OFR2 run on monoclinic Ag₂Cu₃AuI₈ (C2, no. 5) finished: near-Fermi-level density of states (DOS, window half-width ≈ 0.4 eV) = 0.780 states/eV per atom
LDA run on monoclinic AuSn₃ (C2, no. 5) finished: near-Fermi-level density of states (DOS, window half-width ≈ 0.4 eV) = 0.447 states/eV per atom
r2SCAN run on monoclinic Co₂Ru₄Ni₆Cu₃ (C2/m, no. 12) finished: near-Fermi-level density of states (DOS, window half-width ≈ 0.4 eV) = 0.940 states/eV per atom, electron spin polarization in an energy window around E_F = -28.94 %, largest local magnetic moment (spin contribution) = 1.676 μ_B
HSE06 run on hexagonal Zr₃GaN₂ (P6₃/mmc, no. 194), As_N defect, 1 in 12 finished: near-Fermi-level density of states (DOS, window half-width ≈ 0.4 eV) = 0.324 states/eV per atom